Simulation summary

formula & symmetry & system & functional & remark & result & measured \\
\hline
O3-NaScO2 & - & - & r2SCAN & - & hole conductivity effective mass (directional harmonic mean) 1.028 m0 & - \\
zinc-blende BP & F-43m & -1.5% biaxial strain in the (111) plane & WC & - & hole conductivity effective mass (directional harmonic mean) 0.288 m0 & - \\
antifluorite dirubidium sulfide & Fm-3m, cubic & +0.75% strain applied along the [001] axis & PBEsol & doubtful & hole conductivity effective mass (directional harmonic mean) 2.467 m0 & - \\
zinc-blende ZnS & - & (001)-plane biaxial strain: +0.8% & revPBE+D3(BJ) & - & hole conductivity effective mass (directional harmonic mean) 0.374 m0 & unstrained ZnS (zincblende, F-43m): hole mass = 0.59 m_e (300 K) \\
zinc-blende InP & F-43m & at 4 GPa & PBEsol & - & hole conductivity effective mass (directional harmonic mean) 0.146 m0; polycrystalline shear modulus in the Voigt-Reuss-Hill approximation 31.70 GPa; Hill Young's modulus E_H 84.59 GPa; single-crystal elastic constant C11 111.3 GPa; single-crystal elastic constant C12 71.87 GPa & InP (F-43m) at ambient pressure: hole mass = 0.64 m_e, shear modulus = 34 GPa, Young's modulus = 89 GPa; InP (zinc blende, F-43m) at ambient pressure: C11 = 102.2 GPa (300 K), C12 = 57.3 GPa (300 K) \\
wurtzite AlSb & P63mc & - & PBEsol & - & hole conductivity effective mass (directional harmonic mean) 0.209 m0; polycrystalline shear modulus in the Voigt-Reuss-Hill approximation 28.02 GPa; Hill Young's modulus E_H 71.63 GPa; single-crystal elastic constant C11 95.09 GPa; single-crystal elastic constant C12 37.41 GPa & AlSb (F-43m): Young's modulus = 83 GPa (polycrystal, 298 K); AlSb (zincblende, F-43m): hole mass = 0.4 m_e (300 K), shear modulus = 31.1 GPa (isotropic polycrystal average) \\
cubic boron monoarsenide & F-43m, cubic & (001) biaxial strain, ε_∥ = +3%, ε_⊥ = 0 & LDA & - & hole conductivity effective mass (directional harmonic mean) 0.226 m0; strain-induced change in total energy 25.01 meV atom⁻¹; mean in-plane stress (negative in compression) 9.476 GPa & - \\
CdZnSe2 & P-4m2 & - & PBEsol & - & hole conductivity effective mass (directional harmonic mean) 0.164 m0; polycrystalline shear modulus in the Voigt-Reuss-Hill approximation 20.63 GPa; Hill Young's modulus E_H 55.34 GPa; single-crystal elastic constant C11 90.62 GPa; single-crystal elastic constant C12 32.17 GPa & - \\
hafnium germanate & I41md, tetragonal & - & r2SCAN & - & hole conductivity effective mass (directional harmonic mean) 1.717 m0 & - \\
MgZn2O3 & I4/mmm, tetragonal & -1.5% strain applied along the [001] axis & PBEsol & doubtful & hole conductivity effective mass (directional harmonic mean) 1.089 m0; tension-positive uniaxial stress -3.186 GPa & - \\
zinc-blende aluminum monophosphide & - & - & PBE & - & hole conductivity effective mass (directional harmonic mean) 0.341 m0 & - \\
NaCl-type magnesium selenide & - & - & revPBE+D3(BJ) & - & hole conductivity effective mass (directional harmonic mean) 0.363 m0 & - \\
CaF2 & Fm-3m & - & LDA (VWN) & - & hole conductivity effective mass (directional harmonic mean) 1.890 m0 & - \\
disodium telluride & Fm-3m, cubic & - & r2SCAN & - & hole conductivity effective mass (directional harmonic mean) 0.735 m0 & - \\
thallium bismuth disulfide & R-3m, rhombohedral & - & PBE & doubtful: the gap is so narrow that the bands may be inverted & hole conductivity effective mass (directional harmonic mean) 0.143 m0 & - \\
rock-salt SrTe & Fm-3m & at 0.5 GPa & PBE & - & hole conductivity effective mass (directional harmonic mean) 0.356 m0 & - \\
CuAu-ordered GaAlN2 & - & (001)-plane biaxial strain: +2.4% & LAK & - & hole conductivity effective mass (directional harmonic mean) 0.581 m0; strain-induced change in total energy 9.892 meV atom⁻¹; mean in-plane stress (negative in compression) 6.390 GPa & - \\
CdZnS2 & P-4m2, tetragonal & - & PBEsol & - & hole conductivity effective mass (directional harmonic mean) 0.311 m0 & - \\
calcium wolframate & I41/amd, tetragonal & - & r2SCAN & doubtful & hole conductivity effective mass (directional harmonic mean) 6.353 m0 & - \\
beta-carborundum & - & ε = -3% along [001], all other strain components zero & TPSS & - & hole conductivity effective mass (directional harmonic mean) 0.512 m0 & unstrained SiC (3C, F-43m): hole mass = 0.45 m_e \\
AlBAs2 & P-4m2, tetragonal & (001)-plane biaxial strain: +1% & WC & - & hole conductivity effective mass (directional harmonic mean) 0.215 m0 & - \\
zircon-type lutetium(III) phosphate & - & - & LDA & - & hole conductivity effective mass (directional harmonic mean) 2.926 m0 & - \\
zincite (zinc monoxide) & - & 6 GPa & PBE & - & hole conductivity effective mass (directional harmonic mean) 0.433 m0 & ZnO (wurtzite, P63mc) at ambient pressure: hole mass = 0.59 m_e (single value) \\
calcite-type scandium orthoborate & - & 1.5 GPa & LDA & doubtful & hole conductivity effective mass (directional harmonic mean) 1.639 m0 & - \\
In2AlAs3 & Imm2 & - & revTPSS & - & hole conductivity effective mass (directional harmonic mean) 0.102 m0 & - \\
ceria (CeO2) & Fm-3m & +2.25% biaxial strain in the (001) plane, other dimensions held & PBEsol & - & hole conductivity effective mass (directional harmonic mean) 1.434 m0; strain-induced change in total energy 17.26 meV atom⁻¹; mean in-plane stress (negative in compression) 9.512 GPa & - \\
LuScP2O8 & I-4m2, tetragonal & - & PBEsol & - & hole conductivity effective mass (directional harmonic mean) 2.742 m0; polycrystalline shear modulus in the Voigt-Reuss-Hill approximation 76.86 GPa; Hill Young's modulus E_H 198.8 GPa; highest Γ-point phonon frequency of the simulation cell 1075 cm^-1; excess enthalpy over a mechanical mixture of I41/amd LuPO4 and I41/amd ScPO4 9.564 meV atom⁻¹; isotropic Poisson ratio (VRH) 0.293 & - \\
rock-salt calcium monosulfide & Fm-3m, cubic & (001)-plane biaxial strain: +0.75% & GLLB-SC & - & hole conductivity effective mass (directional harmonic mean) 0.601 m0 & - \\
MgZnSe2 & P3m1, trigonal & - & PBEsol & - & hole conductivity effective mass (directional harmonic mean) 0.344 m0; polycrystalline shear modulus in the Voigt-Reuss-Hill approximation 19.18 GPa; Hill Young's modulus E_H 51.53 GPa; single-crystal elastic constant C11 82.33 GPa; single-crystal elastic constant C12 43.21 GPa & - \\
β-cristobalite silicon(IV) oxide & I-42d, tetragonal & - & LDA & - & hole conductivity effective mass (directional harmonic mean) 3.172 m0 & - \\
NaMgAs & P4/nmm & - & LDA & - & hole conductivity effective mass (directional harmonic mean) 0.257 m0 & - \\
germanium disulphide & I-42d, tetragonal & same cell size and shape as GeSe2 & PBEsol & - & hole conductivity effective mass (directional harmonic mean) 1.613 m0 & - \\